Simulation summary

| Formula | Symmetry | System | Theory | Result |
|---|---|---|---|---|
| cubic perovskite cesium calcium fluoride | - | (001)-plane biaxial strain: +1% | PET-OMAD-S+D3(BJ) (machine-learned potential) | energy relative to the unstrained cell 1.408 meV/atom; mean in-plane stress, positive in tension 1.242 GPa |
| H4MgCdO4 | - | 2D slab, biaxially strained in plane by +1% | PBEsol | energy relative to the unstrained cell 0.666 meV/atom; mean in-plane stress, positive in tension 0.782 N/m |
| ZnCdPb6Se8 | #10 | biaxially strained by +3% in the (001) plane, cell otherwise fixed | PBE | energy relative to the unstrained cell 11.67 meV/atom; mean in-plane stress, positive in tension 2.038 GPa |
| Ag3Au5 | I4/mmm | +1% biaxial strain in the (110) plane | EAM (force field) | energy relative to the unstrained cell 0.872 meV/atom; mean in-plane stress, positive in tension 0.804 GPa |